{"formula": "NaPdF3", "sg": "P-1", "xc": "DFT-r2SCAN", "remark": "without scattering by spins", "aa component of the lattice thermal conductivity tensor at 300 K (BTE with r2SCAN force constants) [W m-1 K-1]": 1.65, "κ_ph(300 K) parallel to b from the Peierls–Boltzmann equation at the r²SCAN level [W m-1 K-1]": 1.50, "κ_ph ∥ c (300 K, BTE, r2SCAN) [W m-1 K-1]": 2.03, "lattice contribution to the thermal conductivity at 300 K (directional average, single isotope per element, r2SCAN + BTE) [W m-1 K-1]": 1.64, "r2SCAN-BTE phonon thermal conductivity at 300 K, maximised over all directions [W m-1 K-1]": 2.16}
{"formula": "Si2BP", "sg": "I-42d", "xc": "DFT-r2SCAN", "aa component of the lattice thermal conductivity tensor at 300 K (BTE with r2SCAN force constants) [W m-1 K-1]": 161.39, "κ_ph(300 K) parallel to b from the Peierls–Boltzmann equation at the r²SCAN level [W m-1 K-1]": 161.39, "κ_ph ∥ c (300 K, BTE, r2SCAN) [W m-1 K-1]": 164.79, "phonon mean free path at 50% cumulative lattice thermal conductivity at 300 K (BTE, r2SCAN) [nm]": 461.2, "lattice contribution to the thermal conductivity at 300 K (directional average, single isotope per element, r2SCAN + BTE) [W m-1 K-1]": 173.26, "four-phonon scattering rate of heat-carrying phonons normalized to their total rate at 300 K (Boltzmann equation, r2SCAN functional) [%]": 4.0}